compound, theory, remark, formation energy (against CH4(g) and H2(g)) [eV]
CH3C(C)C(CH2)CH2(ads) on Ru(10-15), rev-vdW-DF2, this method missed its lab check, 3.56